Calculated properties

We ran DFT (LDA) on GaAl3N2P2 [P3m1] and found that its lowest q = 0 optical phonon frequency ν_opt (minus sign if imaginary) is 78.80 cm⁻¹. When LuMgPO [R-3m] is calculated with HSE12, the computed energy band gap is 2.9 eV. We ran evGW0@r2SCAN on SbBr3 [P-1] and found that its computed min. direct gap is 3.403 eV. When InCdScO4 [R3m] is calculated with DFT-PBEsol (remark: without LO-TO splitting), the ω_max(Γ) is 577 cm⁻¹. When WOF3 [Cmcm] (+1.6% biaxial strain in the (100) plane) is calculated with r2SCAN+rVV10, the mean atomic volume is 13 Å³ per atom. We ran r2SCAN+D3(BJ) on GaAl2P3 [R3] and found that its εs is 10. When AcCsSeTe [R3m] (-2.4% strain applied along the [0001] axis) is calculated with DFT-HSE06 (remark: without LO-TO splitting), the ω_max(Γ) is 129 cm⁻¹. When Y6C3SeS2 [C2/m] is calculated with DFT-PBEsol, the heat of formation is -1.3 eV atom⁻¹. When InYAuAg [F-43m] is calculated with PET-OMAD-S (machine-learned potential), the mean atomic volume is 20 Å³ per atom. When Sn2CdPbTeSe3 [Pmmm] is calculated with DFT (LDA), the computed energy band gap is 0.0 eV. We ran mBJ on MgIn2Se2Te2 [C2] and found that its electron effective mass m* is 0.25 m₀. When CaMgAu2Ga [F222] is calculated with DFT-r2SCAN, the mean atomic volume is 21 Å³ per atom.